Computed values

Q: What does PBEsol give for Hf2Ti3CN4 [I4mm] (-1% biaxial strain in the (110) plane)?
A: The volume is 10.2 Å³/atom.

Q: What does HSE06 give for CO2 [P6222]?
A: The calculated band gap is 8.67 eV.

Q: What does optB88-vdW give for Sr2GeS3 [C2/c] (in the unit cell of Sr2SnS3) (remark: doubtful)?
A: The hole mass (harmonic mean over directions) is 1.789 m_e.

Q: What does LMBJ give for RbCsI2O6 [Pm] (in the unit cell of CsKI2O6)?
A: The calculated smallest direct gap is 3.982 eV.